DFT results

Calculations on an Al atom (bonded to 5 O at 1.82 to 1.92 Å; 4.6 Å into the amorphous Al2O3 from the interface) in a stack of amorphous Al2O3 on amorphous Si3N4 with PBEsol ΔSCF on HSE06 geometries (remark: atoms' shifts narrowly missed their lab check; one small model of the interface; the frozen core made Al's shifts 12% off in test molecules) yield a core-level Al 2p binding-energy shift (relative to the mean line inside the amorphous Al2O3) of 0.28 eV, an initial-state part of the Al 2p shift (relative to the mean line inside the amorphous Al2O3) of 0.35 eV and a final-state (screening) part of the Al 2p shift (relative to the mean line inside the amorphous Al2O3) of -0.07 eV.

Calculations on the N_i–Si_Ga pair in alpha-GaN (defect charge of 0) with r2SCAN yield a Bader charge of N (mean over 2 atoms 3.3 Å from the defect's centre) of -1.61 e, a Bader charge of Ga (one atom 3.6 Å from the defect's centre) of 1.62 e, a Bader charge of Ga (mean over 2 atoms 3.8 Å from the defect's centre) of 1.61 e and a Bader charge of N (mean over 2 atoms 4.6 Å from the defect's centre) of -1.62 e.

With transition-state theory on HSE06-D3(BJ)//r2SCAN+rVV10, we obtain for the reaction O-H* + HfCp(NMe2)3 → O-Hf(C5H5)(NMe2)2* + HNMe2 (HfCp(NMe2)3 = (cyclopentadienyl)tris(dimethylamido)hafnium) on methylated amorphous SiO2 with 2.8 Si-CH3/nm² and 1.4 OH/nm² (model of SiOCH) (1.45 nm² slab cell, gas phase at 10 Pa) (remark: r2SCAN+rVV10 missed its lab check on sticking probabilities; one patch of a glass that a learned potential made; the slab may have a lower form) a Arrhenius activation energy of the reaction from the adsorbed state (250 °C) of 0.11 eV, a log10 of the rate constant of the reaction from the adsorbed state in s⁻¹ (250 °C) of 11.4, a log10 of the reverse rate constant in s⁻¹ (250 °C) of 3.2 and a log10 of the reaction probability per collision (250 °C) of 0.0.

Calculations on W on Cu's site at the coherent twin boundary on (111) in Cu in Fm-3m with r2SCAN (remark: this method missed its lab check) yield a change in the fault energy per 1% of sites (estimated for a dilute random solution) of 2.3 mJ/m².

Calculations on the reaction RuO4 → RuO4* (in which the surface's Si-N bond parts) at a full inhibitor layer of octylphosphonic acid (bound by OctPO3H2 + NH2* → PC8H18O3* + NH3; 4.3 per nm²), less one molecule per cell, on amorphous Si3N4 with 4.3 NH2 and 4.3 NH per nm² (1.16 nm² cell, gas at 10 Pa) with transition-state theory on HSE06-D3(BJ)//r2SCAN+rVV10 (remark: not checked against measurements; a structure isn't fully relaxed; from a constrained structure, not a true saddle; its edge-sharing tetrahedra may be unusually reactive; its electronic state is in doubt; one patch of a glass that a learned potential made; other bonds change too; the final products' energy is unknown; the reference layer relaxed to a lower form; the slab has a lower form; with estimated vibrations) yield a log10 of the net rate per site in s⁻¹, ignoring competing reactions (150 °C) of -58.8, a log10 of the net rate per site in s⁻¹, ignoring competing reactions (250 °C) of -47.4 and a log10 of the net rate per site in s⁻¹, ignoring competing reactions (350 °C) of -39.6.

Calculations on the O_i–O_i pair in c-In2O3 (charge +1, spin 1/2, about C1 symmetry, nucleus: In with 6 O at 2.13 to 2.24 Å, 4.89 Å from the atom with the most spin) with r2SCAN on HSE06 geometries (remark: the isotropic part lacks core polarization) yield an isotropic ¹¹⁵In hyperfine coupling a of -7.26 MHz and an axial ¹¹⁵In hyperfine coupling b (A∥ = a + 2b) of 0.70 MHz.

Calculations on an ordered monolayer of the alcohol C10H5F17O (R-OH → RO* + H*, R = 1H,1H,2H,2H-perfluorodecyl, H* on a surface anion) on α-Al2O3 (surface orientation (0001), no adsorbates) (coverage 3.41 molecules nm⁻², 2 per surface cell) with BEEF-vdW on rev-vdW-DF2 geometries (remark: not checked against measurements) yield a reaction energy per molecule (from the uncoated surface and the gas, negative if favourable) of -2.30 eV.

With r2SCAN, we obtain for a Ge dangling bond backed by two Si and one Ge near the interface of SiO2 on relaxed Si0.5Ge0.5(001) (0.5 Å into the Si0.5Ge0.5 from interface 2, total charge 0, reaction: Ge• + H2 → Ge-H + H) (remark: one path at one site in one model; the released atom ends up bonded, not free; the reactants have a lower arrangement; the same calculation in HSE06 missed its lab check) an energy of the initial state relative to the neutral dangling bond alone and H2 in the gas of 0.71 eV.

Calculations on the second transition state in the aqueous oxidation of the Si-Ge bond of SiH(GeH3)2-GeH3 (a cluster model of SiGe) by peracetic acid (3 further explicit waters, etchant at 1 mol/L, multistep oxidation; at this point: Ge-O forms, Si-Ge breaks, O-O breaks and 2 H transfers) with B3LYP-D4/C-PCM yield a Si-Ge distance (bond to the leaving group) of 2.484 Å and a magnitude of the imaginary frequency of 489 cm-1.

With transition-state theory on r2SCAN+rVV10, we obtain for the reaction Si-O + HF → Si-F + H-O of one molecule with one Si-O bond in amorphous SiOC (9 at.% C, no H, modeled as Si42C10O64) (single typical site: bond length 1.61 Å, Si under attack with 4 O neighbors, departing O with 2 Si neighbors and a bond angle of 122°) (remark: not checked against measurements; the glass is a bond-switching model; the attacked bond doesn't fully break; no tunnelling or back reaction) a log10 of the prefactor in s⁻¹ (including the zero-point term, 25 °C) of 13.4, a log10 of the rate constant in s⁻¹ (once the molecule is beside the bond, 400 °C) of 3.6, a log10 of the rate per bond in s⁻¹ (in equilibrium with the gas at 1 bar, 400 °C) of 0.1, a log10 of the prefactor in s⁻¹ (including the zero-point term, 400 °C) of 12.5, a log10 of the rate constant in s⁻¹ (once the molecule is beside the bond, 900 °C) of 7.1 and a log10 of the rate per bond in s⁻¹ (in equilibrium with the gas at 1 bar, 900 °C) of 2.5.

With ωB97M-V//ωB97X-D3(BJ), we obtain for the gas-phase dissociation W(NtBu) → W + NtBu (remark: not checked against measurements; a ground state's spin is unsure) a bond dissociation energy at 0 K of 5.36 eV.

Calculations on the removal of one surface atom as SiF(g) on Si0.5Ge0.5(100), with OH on each dimer's Si and H on its Ge, on alternate sides of the row, after replacing 1.6 OH per nm² by F (1.23 nm² slab cell) with rev-vdW-DF2//r2SCAN+rVV10 (remark: not checked against measurements; an upper bound; one random arrangement of the alloy) yield a removal energy (at the easiest site found, with any ligands taken from the surface) of 5.04 eV.

Calculations on a vacuum-separated ZrO2 (101) slab containing 5 cation planes and constructed from the tetragonal structure (space group P42/nmc) (hkl in the 3.6 × 3.6 × 5.2 Å cell setting, O → 2 F substitution at a coverage of 1 per 45 Å² on each surface) with r2SCAN+rVV10 (remark: not checked against measurements; the k-mesh can miss a band edge) yield an ionisation energy (mean of both faces) of 8.19 eV, an electron affinity (mean of both faces) of 3.62 eV and a calculated band gap (counting any surface states) of 4.6 eV.

Calculations on gaseous MoO(cyclo[NSiH2NHSiH2])F3 with ωB97X-D3(BJ) yield a dipole moment of 6.34 D.

With LDA, we obtain for AlN (wurtzite), Fe content 4.17% of cation sites (0 GPa, Al46Fe2N48 quasirandom supercell, single configuration) (remark: the same calculation in r2SCAN+rVV10 missed its lab check) an optical permittivity perpendicular to c of 4.73 and an optical permittivity along c of 4.98.

Calculations on a single In-for-Co substitution 4.3 Å under the mixed Co–Si termination of CoSi(100) with RPBE on rescaled rev-vdW-DF2 geometries (remark: the same calculation in rev-vdW-DF2 missed its lab check on pure metals; the clean slab may be magnetic) yield a substitution energy (In taken from gaseous InH3 minus 3/2 H2, Co returned to ferromagnetic solid Co) of 2.58 eV.

Calculations on an isolated neutral C–Cd atom pair (most stable electronic state found, E = 0 for the dissociated atoms) with scalar-relativistic LDA (remark: not checked against measurements) yield an interaction energy (0.15 Å apart) of 9478.8 eV, an interaction energy (0.2 Å apart) of 5567.1 eV, an interaction energy (0.25 Å apart) of 3490.9 eV, an interaction energy (0.3 Å apart) of 2284.6 eV, an interaction energy (0.35 Å apart) of 1560.7 eV and an interaction energy (0.4 Å apart) of 1110.8 eV.

With r2SCAN+rVV10, we obtain for the etch step *MoF + *F → MoF2(g) (the Mo is an adatom, and takes F from the terrace) on Mo(110) with 3.6 F per nm² on its terrace (1.12 nm² cell) (remark: the open-shell product is less sure) a zero-point correction to the reaction energy (to the separated products) of -0.05 eV.

With harmonic transition-state theory on rev-vdW-DF2, we obtain for the surface reaction RuCl2(CO)3* + Si* ⟶ RuCl(CO)3* + SiCl* on the Ru(0001) slab (remark: this method missed its lab check on barriers; only an estimate, as no saddle converged; further bonds break past the saddle) a log10 of the forward rate constant in s⁻¹ (200 °C, per site at unit coverages) of 6.2, a log10 of the forward rate constant in s⁻¹ (300 °C, per site at unit coverages) of 7.2, a log10 of the forward rate constant in s⁻¹ (400 °C, per site at unit coverages) of 7.9 and a log10 of the backward rate constant in s⁻¹ (300 °C, per site at unit coverages) of 3.4.

With r2SCAN+rVV10, we obtain for tetrakis(dimethylamido)hafnium adsorbed on a full inhibitor layer of ethanol (bound by EtOH + OH* → C2H5O* + H2O; 4.1 per nm²), less one molecule per cell, on amorphous TiO2 with 4.1 OH per nm² (1.46 nm² cell) (remark: one patch of a glass that a learned potential made) a shortest distance from the molecule's Hf to the surface's O of 2.46 Å, a shortest distance from the molecule's Hf to an inhibitor's O of 2.26 Å, a shortest distance from the molecule's N to the surface's Ti of 2.12 Å, a height of the precursor's Hf above the undisturbed layer's top heavy atom of -0.6 Å and a net Bader charge of the adsorbed molecule of 0.17 e.

With r2SCAN with semicore states, we obtain for an In atom (bonded to 6 O at 2.08 to 2.30 Å) in amorphous indium gallium oxide with an atomic In:Ga ratio of 2:1 (melt-quench model no. 2, without defects) (remark: such values missed their lab check, which had only other elements; a learned potential made the glass; the sign means little, as η is near 1) a quadrupole coupling C_Q of ¹¹⁵In of -157 MHz.

With HSE06, we obtain for a N_Al center in wurtzite AlN in P63mc (charge +3, spin 1/2, about Cs symmetry, nucleus: Al with 4 N at 1.88 to 1.91 Å, 4.77 Å from the atom with the most spin, mean of 2 alike) a net spin on the atom (in its Voronoi cell) of 0.000 electrons.

Calculations on a Zn atom (bonded to 4 O; 2.97 Å from the defect) at an O vacancy (charge +2; the missing O was bonded to 1 Ga and 2 Zn; nearest metals Zn at 2.3 Å, Zn at 3.0 Å, Ga at 3.4 Å, Zn at 3.5 Å and Ga at 3.6 Å) in amorphous InGaZnO4 (a-InGaZnO4) with r2SCAN (remark: not checked against measurements; a learned potential made the glass; includes a lasting rearrangement of the glass; without the cell's charged background, about 0.2 eV higher per unit of positive charge; with the core hole its sign may differ) yield an initial-state Zn 1s binding-energy shift (relative to its element's mean in the defect-free film) of -0.06 eV and an initial-state Zn 1s binding-energy shift (relative to the same atom without the defect) of 0.04 eV.

Calculations on an O atom (bonded to 2 Ga and 1 Zn; 3.84 Å from the defect) at an O vacancy (charge 0; the missing O was bonded to 3 Ga; nearest metals Ga at 1.4 Å, Ga at 1.6 Å, Ga at 2.3 Å, Ga at 3.4 Å and Zn at 3.4 Å) in amorphous gallium zinc oxide with an atomic Ga:Zn ratio of 2:1 with r2SCAN (remark: not checked against measurements; a learned potential made the glass; with the core hole its sign may differ) yield an initial-state O 1s binding-energy shift (relative to its element's mean in the defect-free film) of -0.50 eV and an initial-state O 1s binding-energy shift (relative to the same atom without the defect) of -0.07 eV.